Bis(ethylcyclopentadienyl)ruthenium adsorbed on a full inhibitor layer of (dimethylamino)dimethyl(octyl)silane (bound by SiMe2(nOct)(NMe2) + H* → SiC10H23* + C2H7N; 2.8 per nm²) on amorphous SiO2 with 4.1 OH per nm² (1.45 nm² cell, gas at 10 Pa) was studied in transition-state theory on r²SCAN+rVV10 (remark: not checked against measurements; one patch of a glass that a learned potential made; the slab has a lower form; with estimated vibrations), where its log10 θeq of the intact molecule at 250 °C, neglecting reactions equals -4.8.
Tricarbonyl(trimethylenemethane)ruthenium adsorbed on a full inhibitor layer of (dimethylamino)trimethylsilane (bound by SiMe3(NMe2) → SiC3H9* + C2H6N*; 1.1 per nm²) on ruthenium (0001) surface with an ordered (2×2) oxygen adlayer in hcp hollows at 1/4 monolayer coverage (slab cell with a surface area of 1.76 nm²) was studied in optB88-vdW//r²SCAN+rVV10 (remark: not checked against measurements; the inhibitors move aside, over an unknown barrier), where its ΔE_ads for the molecularly adsorbed state (negative = stable) equals -1.37 eV.
The reaction [C4H9S]* + WF6 → F* + [C4H9S]WF5* at a full inhibitor layer of butanethiol (bound by BuSH → C4H9S* + ½ H2; 6.1 per nm²), less one molecule per cell, on W(110) (clean surface) (1.48 nm² slab cell, gas phase at 10 Pa) was studied in transition-state theory on optB88-vdW//r²SCAN+rVV10 (remark: not checked against measurements; from a constrained structure, not a true saddle; the product can fall back, so it assumes a further step that takes 1 s; the reference layer relaxed to a lower form; with estimated vibrations), where its log10 of the net rate per site in s⁻¹ at 250 °C, ignoring competing reactions equals -2.8, its log10 of the net rate per site in s⁻¹ at 400 °C, ignoring competing reactions equals -3.0 and its log10 of the net rate per site in s⁻¹ at 550 °C, ignoring competing reactions equals -4.7.
Within RPBE//r²SCAN+rVV10, the reaction C2H5* + H2 → C2H6 + H* at a full inhibitor layer of iodoethane (bound by EtI → C2H5* + I*; 2.6 per nm²) on bare Mo(110) (1.54 nm² cell) (remark: r2SCAN+rVV10 missed its lab check on layers' densities and losses) is found to have a reaction energy to the adsorbed products, relative to the separated reactants of -1.08 eV, an energy of the separated products relative to the separated reactants of -1.28 eV and a by-product desorption energy of -0.20 eV.
The reaction [C5H15NSi]* + HfCl4 → [C5H15NSi]·HfCl4 at a full inhibitor layer of (dimethylamino)trimethylsilane (bound by SiMe3(NMe2) → SiMe3(NMe2)*; 0.9 per nm²) on Al₂O₃ (amorphous, 7.2 surface F per nm²) (1.11 nm² slab cell, gas phase at 10 Pa) was studied in transition-state theory on optB88-vdW//r²SCAN+rVV10 (remark: not checked against measurements; one patch of a glass that a learned potential made; the slab has a lower form; with estimated vibrations), where its log10 of the net rate per site in s⁻¹ at 150 °C, ignoring competing reactions equals -17.3, its log10 of the net rate per site in s⁻¹ at 250 °C, ignoring competing reactions equals -12.1 and its log10 of the net rate per site in s⁻¹ at 350 °C, ignoring competing reactions equals -10.2.
The reaction O-H* + Ru(PhEt)(Et-chd) → O-Ru(PhEt)(Et-chd·H)* (Ru(PhEt)(Et-chd) = (1-ethyl-1,4-cyclohexadiene)(ethylbenzene)ruthenium) on fully OH-covered 4H-SiC(0001) with one OH on each top Si site (slab cell with a surface area of 0.98 nm²) was studied in r²SCAN+rVV10 (remark: not checked against measurements; on the hexagonally stacked one of this polytype's two terraces), where its reaction energy to the adsorbed products, relative to the separated reactants equals 0.42 eV.
The reaction F* + Hf(NEtMe)4 → NEtMe* + HfF(NEtMe)3 (Hf(NEtMe)4 = tetrakis(ethylmethylamido)hafnium) on TiN(111), with a full layer of F in the places of the next N (0.93 nm² cell) was studied in r²SCAN+rVV10 (remark: not checked against measurements), where its reaction energy to the adsorbed products, relative to the separated reactants equals -0.39 eV, its energy of the separated products relative to the separated reactants equals 0.41 eV and its by-product desorption energy equals 0.80 eV.
Within r²SCAN+rVV10, the reaction Ru(chd)(CO)3 → Ru(chd)(CO)2* + CO* (Ru(chd)(CO)3 = tricarbonyl(1,3-cyclohexadiene)ruthenium) at a full inhibitor layer of 3-hexyne (bound by hexyne → C6H9* + ½ H2; 2.7 per nm²) on Cu(111) (clean surface) (slab cell with a surface area of 1.48 nm²) (remark: not checked against measurements) is found to have an ETS − E(separated reactants) of 1.09 eV, a barrier height measured from the adsorbed state of 1.62 eV, a ΔETS, inhibited minus uninhibited surface, each at its best site of 2.14 eV and a reaction energy to the adsorbed products, relative to the separated reactants of 0.07 eV.
MoO2Cl2 adsorbed on a full inhibitor layer of bis(dimethylamino)dimethylsilane (bound by SiMe2(NMe2)2 → SiC4H12N* + C2H6N*; 1.3 per nm²), less one molecule per cell, on clean distorted cubic-phase TaN(100) (slab cell with a surface area of 1.54 nm²) was studied in transition-state theory on rev-vdW-DF2//r²SCAN+rVV10 (remark: not checked against measurements; its electronic state is in doubt; the ideal slab's distortion is peculiar to this cell; with estimated vibrations), where its molecular desorption activation energy from the local Arrhenius slope at 400 °C equals 5.88 eV, its log10 k_des (k_des in s⁻¹) for desorption of the intact molecule at 250 °C equals -36.9, its log10 k_des (k_des in s⁻¹) for desorption of the intact molecule at 400 °C equals -24.2 and its log10 k_des (k_des in s⁻¹) for desorption of the intact molecule at 550 °C equals -16.2.
Within ωB97M-V//r²SCAN+rVV10, H2 adsorbed on amorphous HfO2 with 6.7 OH per nm², carrying the product of WCl5 → WCl4* + Cl* (1.19 nm² cell) (remark: not checked against measurements; one patch of a glass that a learned potential made) is found to have a ΔE_ads for the molecularly adsorbed state (negative = stable) of -0.07 eV.
Within transition-state theory on r²SCAN+rVV10, the reaction Ru(chd)(CO)2* + H2 → Ru(chd)(CO)(H2)* + CO on hydroxylated monoclinic ZrO2(-111), with 4.5 bridging OH per nm², carrying the product of Ru(chd)(CO)3 → Ru(chd)(CO)2* + CO (1.33 nm² slab cell, gas phase at 10 Pa) (remark: not checked against measurements) is found to have a log10 of the frequency factor for reaction of the adsorbed molecule in s⁻¹ at 250 °C of 12.4 and a log10 of the rate constant from the adsorbed state in s⁻¹ at 250 °C of -1.1.
The reaction CoCp(CO)2 → Co(C5H5)(CO)* + CO* (CoCp(CO)2 = dicarbonyl(cyclopentadienyl)cobalt) at a full inhibitor layer of aniline (bound by aniline → C6H6N* + ½ H2; 2.0 per nm²), less one molecule per cell, on Co(0001) (clean surface) (slab cell with a surface area of 1.47 nm²) was studied in rev-vdW-DF2//r²SCAN+rVV10 (remark: not checked against measurements), where its reaction energy to the adsorbed products, relative to the separated reactants equals -3.26 eV.
Within HSE06-D3(BJ)//r²SCAN+rVV10, the reaction [C5H5N]* + Ru(tmm)(CO)3 → [C5H5N]Ru(tmm)(CO)2* + CO (Ru(tmm)(CO)3 = tricarbonyl(trimethylenemethane)ruthenium) at a full inhibitor layer of pyridine (bound by pyridine → C5H4N* + H*; 2.0 per nm²), less one molecule per cell, on amorphous MoO₃ with 4.1 OH/nm² (model of the native oxide on Mo) (slab cell with a surface area of 1.46 nm²) (remark: not checked against measurements; one patch of a glass that a learned potential made) is found to have a reaction energy to the adsorbed products, relative to the separated reactants of 1.30 eV.
The reaction [C5H7O2]* + MoCl5 → Cl* + [C5H7O2]MoCl4* at a full inhibitor layer of acetylacetone (enol) (bound by Hacac + OH* → C5H7O2* + H2O; 2.5 per nm²) on disordered RuO2 layer on Ru(0001), with 3.8 OH per nm² (a model of ruthenium's native oxide) (1.57 nm² cell) was studied in optB88-vdW//r²SCAN+rVV10 (remark: not checked against measurements; its electronic state is in doubt; one patch of a glass that a learned potential made), where its reaction energy to the adsorbed products, relative to the separated reactants equals 0.23 eV.
The reaction O-H* + Hf(NMe2)4 → O-Hf(NMe2)3* + HNMe2 (Hf(NMe2)4 = tetrakis(dimethylamido)hafnium) at a full inhibitor layer of aniline (bound by aniline + OH* → C6H6N* + H2O; 4.9 per nm²) on (0001)-oriented wurtzite ZnO with a hydroxyl-terminated surface carrying 5.6 bridged OH groups/nm² (slab cell with a surface area of 1.44 nm²) was studied in r²SCAN+rVV10 (remark: not checked against measurements; from a constrained structure, not a true saddle; the polar slab has an unscreened field), where its ETS − E(separated reactants) equals 5.80 eV, its barrier height measured from the adsorbed state equals 6.49 eV and its ΔETS, inhibited minus uninhibited surface, each at its best site equals 8.82 eV.
The reaction HfCl4 → HfCl3* + Cl* at a full inhibitor layer of pyridine (bound by pyridine → C5H4N* + ½ H2; 4.2 per nm²) on Pt(111) (clean surface) (1.67 nm² slab cell, gas phase at 10 Pa) was studied in transition-state theory on r²SCAN+rVV10 (remark: not checked against measurements; the inhibitors move aside, over an unknown barrier; the product can fall back, so it assumes a further step that takes 1 s; with estimated vibrations), where its log10 of the net rate per site in s⁻¹ at 150 °C, ignoring competing reactions equals -24.2, its log10 of the net rate per site in s⁻¹ at 250 °C, ignoring competing reactions equals -22.0 and its log10 of the net rate per site in s⁻¹ at 350 °C, ignoring competing reactions equals -20.4.